formula & space group & case & method & remark & result \\
\hline
reaction Ti(NH3)CpCl2* → Ti(NH2)CpCl2* + H* on N/Ti-terminated TiN(100) & - & - & harmonic transition-state theory on r2SCAN+rVV10//rev-vdW-DF2 & the same calculation in rev-vdW-DF2 missed its lab check on barriers & log10 of the forward rate constant in s⁻¹ (200 °C) 4.3; log10 of the forward rate constant in s⁻¹ (300 °C) 5.6; log10 of the forward rate constant in s⁻¹ (400 °C) 6.5; log10 of the backward rate constant in s⁻¹ (300 °C, per site at unit coverages) -1.6 \\
GeSi3 & P-4m2 & interstitial P, an ordered alloy & DD-RSH-CAM & - & distance from the P atom to its nearest neighbour, Si (charge +1) 2.23 Å; distance from the P atom to its nearest neighbour, Si (charge 0) 2.18 Å; distance from the P atom to its nearest neighbour, Si (charge -1) 2.15 Å \\
gaseous V(O)H2 & - & name: dihydridooxovanadium & ωB97M-V//ωB97X-D3(BJ) & - & change in the cation's energy on relaxing from the neutral's geometry (the cation is rearranged) -2.23 eV; change in the anion's energy on relaxing from the neutral's geometry -0.81 eV \\
layered hexagonal AlN doped with 50 cat% Lu, held flat & - & stress-free, one quasi-random Al24Lu24N48 cell & r2SCAN+rVV10 & - & volume per cation site 25.25 Å³; c/a ratio 1.271 \\
amorphous Ga-Zn oxide (Ga:Zn = 1:1) & - & Zn atom (neighbours O at 1.94, 1.98, 2.06 and 2.10 Å; nearest metal Zn at 2.60 Å; 4.74 Å from the defect) at an O vacancy (charge +1; the missing O was bonded to 1 Ga and 2 Zn; nearest metals Ga at 1.8 Å, Zn at 2.1 Å, Zn at 2.2 Å, Ga at 2.9 Å and Ga at 3.3 Å) & LAK on r2SCAN geometries & not checked against measurements; a learned potential made the glass; the isotropic part lacks core polarization; this form is never the stable one in HSE06 & isotropic ⁶⁷Zn hyperfine coupling 8.5 MHz; principal ⁶⁷Zn hyperfine value (smallest in size) 8.0 MHz; principal ⁶⁷Zn hyperfine value (middle in size) 8.4 MHz; principal ⁶⁷Zn hyperfine value (largest in size) 9.2 MHz \\
bare monoclinic WO3(001) & - & ordered monolayer of the alcohol C4H10O (R-OH → RO* + H*, R = butyl, H* on a surface anion), 1.84 molecules per nm², 1 per cell & BEEF-vdW on rev-vdW-DF2 geometries & this kind of calculation missed its lab check; such changes were mostly too negative; protons moved, so the layer isn't quite the equation's product & change in work function on coating (the step in the vacuum level, with no band bending) -1.26 eV \\
a-InGaZnO (In:Ga:Zn = 2:1:1) & - & O atom (neighbours Ga at 1.86 Å (which has 4 O), In at 2.25 Å (4 O), Zn at 2.25 Å (4 O), In at 2.29 Å (6 O); 2.45 Å from the defect) at an O vacancy (charge 0; the missing O was bonded to 1 In, 1 Ga and 1 Zn; nearest metals Ga at 1.5 Å, In at 1.7 Å, Zn at 2.0 Å, Ga at 3.1 Å and Zn at 3.5 Å) & r2SCAN meta-GGA & such values missed their lab check; a learned potential made the glass & quadrupole coupling C_Q of ¹⁷O -2.66 MHz; field-gradient asymmetry η 0.74 \\
a-InGaZnO (In:Ga:Zn = 1:3:6) & - & O atom (bonded to 1 Ga and 3 Zn at 1.89 to 2.17 Å), defect-free, quenched sample 3 & HSE06 on r2SCAN geometries & such values missed their lab check; a learned potential made the glass; the sign means little, as η is near 1 & quadrupole coupling C_Q of ¹⁷O -3.08 MHz \\
the aqueous conversion of [Mn(C2O4)(H2O)4] (octahedral, sextet, ligand bound by 2 carboxyl O) to [Mn(C2O4)(H2O)5] (pentagonal bipyramidal, sextet, ligand bound by 2 carboxyl O) & - & balanced by liquid water; ligand, in any protonation state: oxalate & PBE0-D3(BJ)/SMD//B3LYP-D4 with no outer waters & not checked against measurements & standard Gibbs energy change at 25 °C 23.5 kJ/mol \\
amorphous Si₃N₄ with 4.3×10¹⁴ cm⁻² NH₂ and 4.3×10¹⁴ cm⁻² NH & - & reaction N-H* + TiI4 → N-TiI3* + HI, 1.16 nm² cell & HSE06-D3(BJ)//r2SCAN+rVV10 & not checked against measurements; its edge-sharing tetrahedra may be unusually reactive; one patch of a glass that a learned potential made; other bonds change too; the slab has a lower form & reaction energy (from the separated reactants to the separated products) -0.95 eV \\
Σ3 (110) twist grain boundary in fluorite CoSi2 & - & - & DFT (PBEsol) & not checked against measurements; may include another fault beside the boundary; a lower structure may exist & work of separation 3.28 J/m² \\
gas-phase reaction WCl4(NH2)2 → WCl3(NH2)2 + Cl & - & - & PBE0-D3(BJ) & - & bond dissociation enthalpy at 298 K 208.6 kJ/mol; reaction entropy at 298 K and 1 bar 146 J/(mol K) \\